Simulation summary

Q: What does LC-ωPBE-D3(BJ)/SMD//B3LYP-D4 with no outer waters give for the aqueous conversion of [In(OH)(H2O)5]²⁺ (octahedral, singlet) to [In(OH)(H2O)4]²⁺ (trigonal bipyramidal, singlet) (reaction balanced with liquid water) (remark: not checked against measurements)?
A: The change in standard Gibbs free energy at 25 °C is 21.9 kJ mol⁻¹.

Task: estimate the r2SCAN+rVV10 result for a neutral P atom on C's site in hydrogen-terminated 4H-SiC(0001) surface (cell area 0.98 nm²) (remark: a state is metallic, and so sensitive to the k-mesh).
Answer: change in the cell's outward dipole (with P in the second atomic layer, from the slab with P in the sixth atomic layer) 0.19 e Å and change in the cell's outward dipole (with P in the fourth atomic layer, from the slab with P in the sixth atomic layer) 0.07 e Å

Q: What does r2SCAN on HSE06 geometries give for Mg on Al's site in alpha-Al2O3 (R-3c) (charge +1, spin 1, about C1 symmetry, nucleus: O with 3 Al at 1.84 to 1.92 Å and 1 Mg at 1.96 Å, 4.25 Å from the atom with the most spin) (remark: in a test radical the isotropic part was over 25% off the all-electron value)?
A: The ¹⁷O A_iso is -7.52 MHz and the b(¹⁷O) in A∥ = a + 2b is -8.72 MHz.

Q: What does ωB97X-D3(BJ) give for gaseous SeO2 (name: selenium dioxide)?
A: The stockholder (Hirshfeld) charge on Se is 0.61 e and the charge on each oxygen atom by Hirshfeld partitioning is -0.31 e.

Q: What does DFT (r2SCAN) give for an O atom (bonded to 2 Ga and 1 Zn; 2.45 Å from the defect) at an O vacancy holding one H (charge -1; as H on metal; the missing O was bonded to 2 Ga and 2 Zn; nearest metals Ga at 1.1 Å, Ga at 1.7 Å, Zn at 2.5 Å, Ga at 3.2 Å and Zn at 3.4 Å) in amorphous ternary oxide containing gallium and zinc in a mole ratio of 2 to 1 (remark: such values missed their lab check; a learned potential made the glass; metals trap two of the electrons, and in HSE06 such forms are almost never as stable as charge +1; includes a lasting rearrangement of the glass)?
A: The C_Q(¹⁷O) is 4.96 MHz and the EFG tensor asymmetry is 0.41.

Task: estimate the ωB97M-V//ωB97X-D3(BJ) result for the gas-phase dissociative ionization e⁻ + AlMe2(O2CH) → AlMe2 + O2CH⁺ (rearranged) + 2 e⁻ (remark: not checked against measurements).
Answer: thermochemical threshold at 0 K 13.59 eV

Q: What does DD-RSH-CAM give for Cl replacing Se (Cl_Se) in cristobalite-like GeSe2 (I-42d, #122) (remark: a charge may not be stable; this method missed its lab check on levels)?
A: The emission linewidth at 300 K for hole capture by the 0 charge state is 0.52 eV.

Task: estimate the RPBE//r2SCAN+rVV10 result for the removal of one surface atom as GaF3(g) on rearranged form of fluorinated β-Ga2O3(010), with terminal F and bridging F, after replacing 2.9 O per nm² by 2 F each (1.37 nm² supercell) (remark: not checked against measurements; a rebuilt layer, which a real surface needn't reach; an upper bound).
Answer: lowest-energy removal cost among the sites examined, any ligands taken off the surface 1.62 eV

Q: What does HSE06-D3(BJ)//r2SCAN+rVV10 give for the etch reaction MgCl2(s) + 2 HCOOH(g) → Mg(HCOO)2(g) + 2 HCl(g) of bulk MgCl2 (R-3m) (remark: only r2SCAN+rVV10 has a lab check's verdict)?
A: The overall reaction energy, normalised to the number of atoms removed is 2.41 eV.

Q: What does r2SCAN+rVV10 give for the reaction Si-N + H2 → Si-H + H-N of one molecule with one Si-N bond in hydrogenated amorphous silicon carbonitride (SiCN:H) with 39% H (modelled as Si36N22C28H54) (at one 1.77 Å bond picked as typical, with the attacked Si bonded to 1 N and 3 C, and the leaving N to 3 Si at angles of 113° and 119° to the bond) (remark: the glass is a bond-switching model; the highest of 2 saddles)?
A: The transition-state ΔZPE with respect to the free molecule and the bare glass is 0.11 eV.

Task: estimate the DFT (r2SCAN) result for an interstitial Os atom (Os_i) in c-Si (ground-state configuration in each charge state).
Answer: charge-state -1 relaxation volume, Fermi level pinned to the valence band edge -1.7 Å3, relaxation volume ΔV_rel of the -1 charge state, Fermi energy at the conduction band edge 1.1 Å3, lower bound over defect orientations of the formation energy change per unit tensile biaxial strain in the (001) plane, charge -1, Fermi level at VBM 13 meV/%, maximum dE_f/dε over defect orientations for biaxial tensile strain in the (001) plane, q = -1, EF at the VBM 13 meV/%, lowest slope of formation energy vs. tensile strain among defect orientations, uniaxial stress along [110], charge -1, Fermi level at the valence band maximum 6 meV/% and strain coefficient of the formation energy (tension positive) for uniaxial loading along [110] with free lateral relaxation, most positive over orientations, charge -1, Fermi level at EV 6 meV/%

Q: What does r2SCAN+rVV10//rev-vdW-DF2 give for the reaction TiCpCl3(g) + 3 AlH3(N(CH3)3)(g) → TiAl(s) + AlCp(g) + AlCl3(g) + 3 N(CH3)3(g) + 9/2 H2(g) (remark: this method missed its lab check, putting depositions too far uphill)?
A: The electronic energy of reaction is 2.23 eV, the ΔrG at 200 °C, pi = 1 bar for every gas is -1.28 eV, the ΔrG at 300 °C, pi = 1 bar for every gas is -1.95 eV and the ΔrG at 400 °C, pi = 1 bar for every gas is -2.63 eV.

Q: What does PBEsol on r2SCAN+rVV10 geometries give for a free-standing (111) film of 5 cation layers cut from monoclinic (P21/c) Hf0.5Zr0.5O2 (Hf and Zr in alternate planes, with 6 H2O taken up on each face per 49 Å² cell) (remark: not checked against measurements)?
A: The total energy referenced to the bulk monoclinic (P21/c) crystal and isolated H2O molecules at T = 0 K is -226.8 meV per cation.

Task: estimate the collision-limit rate theory on ωB97M-V//ωB97X-D3(BJ) result for the metathesis reaction MoBr4 + AlCl3 → MoBr3Cl + AlBrCl2 in the gas phase (remark: not checked against measurements; no saddle was found, and the real rate may be far lower).
Answer: log₁₀ of an upper limit to the reaction efficiency per collision at 100 °C in the high-pressure limit -0.2, log₁₀ of an upper limit to the reaction efficiency per collision at 200 °C in the high-pressure limit -0.1, log₁₀ of an upper limit to the reaction efficiency per collision at 300 °C in the high-pressure limit -0.1 and log₁₀ of an upper limit to the reaction efficiency per collision at 400 °C in the high-pressure limit -0.1

Task: estimate the PBEsol ΔSCF on HSE06 geometries result for an O atom (bonded to 2 Si at 1.70 to 1.71 Å and 1 Zr at 2.36 Å; 1.4 Å into the amorphous SiO2 from the interface) in a stack of amorphous Hf0.5Zr0.5O2 on amorphous SiO2 (remark: atoms' shifts narrowly missed their lab check; one small model of the interface; includes this model's interface dipole).
Answer: O 1s BE shift (reference: mean peak position inside the amorphous Hf0.5Zr0.5O2 film) 2.18 eV, initial-state O 1s CLS (vs. a-Hf0.5Zr0.5O2 interior average) 1.12 eV and ΔBE(O 1s) from final-state screening (vs. a-Hf0.5Zr0.5O2 interior average) 1.06 eV

Task: estimate the r2SCAN+rVV10 result for the Pt_n cluster (n = 4) on a clean wurtzite ZnO(10-10) slab (lowest total energy among the structures sampled, no cluster-surface reaction) (remark: this method missed its lab check; rests on an intact structure that is metastable against reacting with the surface).
Answer: cluster binding energy per atom vs. separated adatoms on the surface (positive = bound) 1.24 eV, E_detach (one atom to an isolated adatom) 1.73 eV, E/atom above the bulk metal 1.78 eV, mean adsorption energy per atom relative to free atoms (positive = exothermic) 4.33 eV and energy required to break up into separate 2- and 2-atom clusters on the surface 2.49 eV